Computed values

DD-PBE0 on HSE06 geometries gives the In_Si–Fe_i center in silicon (charge +1, spin 2, about Cs symmetry, nucleus: Si with 4 Si at 2.36 Å, 5.93 Å from the atom with the most spin, mean of 2 alike) a ∫(ρ↑ − ρ↓) dV over the atom's Voronoi cell of 0.022 electrons.